DFT results

| crystal | case | method | result |
|---|---|---|---|
| transition state for the gas-phase abstraction reaction IrCl(CO)3 + CH3 → Ir(CO)3 + CH3Cl | S = 1/2 pathway | ωB97X-D3(BJ) | Ir-Cl distance (breaking bond) 2.53 Å; Ir-Cl Mayer bond order (breaking bond) 0.46; C-Cl distance (forming bond) 2.10 Å; C-Cl Mayer bond order (forming bond) 0.50 |
| gas-phase ligand exchange Ir(EtCp)(CO)2 + AlCl3 → IrCl(CO)2 + Al(EtCp)Cl2 | - | ωB97X-D3(BJ) | Ir-Cl distance (new bond in the first product) 2.23 Å; Ir-Cl Mayer bond order (new bond in the first product) 0.98; Hirshfeld charge on the Ir in the first product 0.11 e; Al-C distance (new bond in the second product) 2.18 Å; Al-C Mayer bond order (new bond in the second product) 2.16; Hirshfeld charge on the Al in the second product 0.45 e |
| transition state for the gas-phase ligand-exchange reaction IrCl(CO)3 + SiH2Cl2 → IrH(CO)3 + SiHCl3 | 2-step reaction in the singlet state, step 2 | ωB97X-D3(BJ) | Ir-Cl distance (bond that the reaction breaks) 2.46 Å; Ir-Cl Mayer bond order (bond that the reaction breaks) 0.38; Si-H distance (bond that the reaction breaks) 2.80 Å; Si-H Mayer bond order (bond that the reaction breaks) 0.04; Ir-H distance (bond that the reaction forms) 1.62 Å; Ir-H Mayer bond order (bond that the reaction forms) 0.78 |